With GGA-PBEsol, we obtain for the band of the scissor of NH2 bonded to Si (4 modes per cell) at the reacting site after the step N-H* + SiMe3(NMe2) → N-SiMe3* + HNMe2 on amorphous Si3N4 with 4.3 NH2 and 4.3 NH per nm² (1.2 nm² cell) (remark: not checked against measurements; one small patch, and a learned potential made the glass; the product may have lower forms) an absolute IR intensity A per cell (E-field perpendicular to the surface) of 62 km/mol.

With RPBE//r²SCAN+rVV10, we obtain for the reaction HF(g) → HF(surface, split or whole) on TiO$_2$-terminated (001) surface of tetragonal SrTiO$_3$, bare before adsorbing 5.0 HF per nm² (1.21 nm² cell) (remark: not checked against measurements; a rebuilt layer, which a real surface needn't reach) a mean ΔE$_{rxn}$ from zero up to this coverage of -1.44 eV and an interval-averaged reaction energy (coverage from 2.5/nm² to the current coverage) of -1.36 eV.

Calculations on sulfur on the nitrogen sublattice at a threading mixed dislocation with b = 1/3⟨11-23⟩ in AlN [P6$_3$mc] (Burgers vector 1/3⟨11-23⟩, line along [0001], glide plane (1-100), lowest core structure found, one defect per 10.0 Å of line) with HSE06 on r²SCAN geometries (remark: not checked against measurements) yield a most stable charge state at the dislocation core with the Fermi level at mid-gap of 0.00 e, a lowest-formation-energy charge state in the bulk crystal, E$_F$ at midgap of 1 e, a core-site defect level (+1/0) above bulk E$_v$ of 2.66 eV and a core-site defect level (0/-1) above bulk E$_v$ of 3.22 eV.

With r²SCAN+rVV10, we obtain for F-covered Rh(100) at a coverage of 13.9 F atoms/nm², starting from the clean surface (1.15 nm² cell) (remark: from a provisional projection; its electronic state is in doubt) a back-bond strength as mean ICOHP before modification, Rh–Rh bonds that stay intact at surface Rh bonding to 2 added F of -1.33 eV and a ⟨ICOHP⟩ of intact Rh–Rh backbonds, after modification, surface Rh with 2 added F of -1.14 eV.

With RPBE//rev-vdW-DF2, we obtain for the cleavage of NH* to H* + N* on Ir(211) predosed to a coverage of 9.1 NH/nm² (1.09 nm² cell) (remark: the barrier may be too high, as the path starts above the reactants' lowest state; the layer rearranges into a higher form than its reference, and a lower one may exist) a transition-state energy relative to the adsorbed reactant of 1.31 eV and a difference in gas-referenced transition-state energy between the covered and clean surfaces (covered − clean) of 1.37 eV.

Calculations on the reaction SiH2CH2CHCH2* → SiHCH2CHCH2* + H* on Ni/Si-terminated NiSi(010) (axes b < a < c) with RPBE//rev-vdW-DF2 yield a transition-state energy relative to the adsorbed reactant of 0.24 eV.

Calculations on a surface Mo atom (bonded to 10 Mo, and to Se of the adsorbate; 0.1 Å above the adsorbate-free surface's top heavy atom; one of 2 alike) beside intact adsorbed H2Se on bare Mo(110) (coverage 0.89 per nm²) with PBEsol ΔSCF on r²SCAN+rVV10 geometries (remark: its lab check passed, but had no case like this; at best metastable, as a reacted form is lower) yield a Mo 3d5/2 BE (vs. E$_F$, one-point calibration to experiment) of 227.70 eV and a molybdenum 3d5/2 core-electron binding energy shift (ΔCEBE) from the same level in the substrate of -0.20 eV.

Calculations on the transition state of the gas-phase reaction MoO2(acac)2 + cyclo[NHSiH2NHSiH2] → MoO(cyclo[NSiH2NHSiH2])(acac)2(OH) (singlet path; second reactant: a molecular model of a silazane ring of two Si; surface modeled: silicon nitride; acac: acetylacetonate) with ωB97X-D3(BJ) yield an imag. freq. (abs. value) of 1505 cm-1 and a sum of Hirshfeld charges on the atoms of the first reactant of 0.08 e.

Calculations on the $\mathrm{C_{O}}$ defect in m-ZrO$_2$ (on the O site with 3 Zr neighbours at a mean 2.09 Å, net spin 1 μB at charge +1 and 0 μB at charge 0, in a metastable form at charge 0) with DD-r²SCAN (remark: one charge is never the lowest (negative U)) yield a (0/+1) thermodynamic transition level above the valence band edge of 3.94 eV and a (0/+1) thermodynamic transition level below the conduction band edge of 2.07 eV.

With LC-ωPBE-D3(BJ)/SMD//B3LYP-D4, we obtain for the Zr-O bond-breaking reaction in wet etching of Zr silicate by aqueous HF (cluster model ZrF$_3$-OSi(OH)$_3$) (3 further explicit waters, etchant at 1 mol/L, a path on which the metal first binds the new group) (remark: this method missed its lab check; includes the metal's uptake of water; the metal may hold too few waters; forms with a further bridge, which can be much lower, were left out) a Gibbs free energy of association of the separated reactants into the reactant complex at 25 °C of -60.0 kJ/mol, a Gibbs energy of activation for TS1 measured from the separated reactants (Zr-F formation and H transfer, 25 °C) of -26.3 kJ/mol, a Gibbs free energy of the first intermediate (bond intact, new non-water ligand on the metal) relative to the separated reactants at 25 °C of -69.1 kJ/mol, a Gibbs free energy change from the isolated reactants to the second transition state (hydrogen transfer) at 25 °C of -71.5 kJ/mol, a G(INT2) − G(separated reactants) at 25 °C (bond intact, new non-aqua ligand on the metal) of -71.5 kJ/mol and a ΔG(TS3, Zr–O cleavage) vs. separated reactants at 25 °C of -48.1 kJ/mol.

Calculations on polar orthorhombic (Pca21) Hf$_{0.5}$Zr$_{0.5}$O$_2$ with Ti on 12.5% of the cation sites ((001) film at 0% biaxial strain, one quasi-random Hf14Zr14Ti4O64 cell, uniform polarization reversal through the tetragonal structure) with HSE06 on r²SCAN+rVV10 geometries (remark: the tetragonal structure is distorted) yield a computed bandgap energy (at the transition state) of 4.75 eV.

Calculations on the gas-phase dissociative ionization e⁻ + Cr(C2Me2)(CO)4 → Cr(C2Me2)(CO)3⁺ + CO + 2 e⁻ (C2Me2: 2-butyne) with ωB97M-V//ωB97X-D3(BJ) (remark: not checked against measurements; far from the other functionals; a ground state's spin is unsure) yield a thermochemical threshold at 0 K of 7.72 eV.

Calculations on the nearest metal to an H on metal at an O vacancy holding one H (charge +1) in amorphous 1:3:2 indium-gallium-zinc oxide with HSE06 ΔSCF on r²SCAN geometries (remark: not checked against measurements; a learned potential made the glass; without the cell's charged background, about 0.2 eV higher per unit of positive charge) yield a Zn 2p ⟨ΔE$_b$⟩ over 4 Zn sites (zero at the mean Zn binding energy of the film without defects) of 0.36 eV, a lower end of the range of Zn 2p binding-energy shifts ΔE$_b$ at 4 Zn sites (zero at the Zn mean of the film without defects) of 0.22 eV and a Zn 2p BE shift vs. the defect-free film's Zn mean (highest of 4 sites occupied by Zn) of 0.56 eV.

Calculations on the band of the Si-O stretch of O bonded to three Al and Si (mixed with the symmetric Al-O stretch of O bonded to three Al and Si; one mode per cell) at the reacting site after the step SiMe3Cl → SiMe3* + Cl* on clean alpha-Al$_2$O$_3$ (0001) (1.4 nm² cell) with GGA-PBEsol (remark: other bonds also changed, which the equation doesn't show; the product may have lower forms) yield a mean length of the bonds involved in the stretch of 1.744 Å.

With r²SCAN with semicore states, we obtain for an In atom (bonded to 6 O at 2.07 to 2.27 Å) in amorphous 2:3:1 indium-gallium-zinc oxide (defect-free, quenched sample 3) (remark: such values missed their lab check, which had only other elements; a learned potential made the glass) a ¹¹⁵In NMR quadrupolar coupling parameter C_Q of 75 MHz.

With HSE06 on r²SCAN geometries (VASP), we obtain for C-site O at the (111) ISF in C [Fd-3m] (charge 0, relative to its site in the bulk) (remark: not checked against measurements) a relative energy of the site with local hexagonal stacking at a distance of 0.3 Å from the middle of the fault of -1.142 eV and a relative energy of the site with local hexagonal stacking at a distance of 1.8 Å from the middle of the fault of -0.873 eV.